[DFT (PBE)] Li₉Ge₄ in P6₃/mmc, +1.12% shear strain between [1-100] and [11-20]: computed band gap = 0.00 eV